Calculated properties

HSE06 hybrid DFT run on orthorhombic Na4MgZnCl4Br4 (Immm) finished: volume = 26.0 Å³ per atom
r²SCAN+SOC run on Au2InSn (Pmmn), (100) surface, 8.5 Å film finished: density of states within about 0.2 eV of the Fermi level = 0.437 states/eV per atom
r²SCAN+D4+SOC run on trigonal MgCd2S2Te (P3m1), (11-20) face, 4.2 Å slab (remark: doubtful: it includes the strain energy of another functional's geometry) finished: surface energy = 0.38 J/m²
r2SCAN meta-GGA run on tetragonal YScCu2O2Se2 (P4mm) (remark: doubtful) finished: hole mass (harmonic mean over directions) = 0.639 m_e
HSE06 hybrid DFT run on HfPo (Fm-3m), (001) surface, 5.9 Å film (remark: doubtful: it includes the strain energy of another functional's geometry) finished: surface energy = -0.60 J/m²
r2SCAN meta-GGA run on LiZrNiIn (F-43m), neutral In-on-Ni antisite, 32-atom cell finished: mean outward shift of the defect site's first shell of neighbours = 0.162 Å, largest shift of a host atom = 0.197 Å
r2SCAN meta-GGA run on monoclinic GeSi8C (Cm), neutral carbon vacancy (V_C), supercell of 60 atoms finished: mean outward shift of the defect site's first shell of neighbours = -0.106 Å, largest shift of a host atom = 0.884 Å
GGA-PBEsol run on monoclinic Mn2Fe3Pd intermetallic (C2/m) (remark: doubtful) finished: lattice constant a = 8.050 Å, lattice constant b = 3.513 Å, lattice constant c = 5.103 Å, density = 9.347 g/cm³, mean distance to the nearest neighbour = 2.461 Å, β of the conventional cell = 109.1 °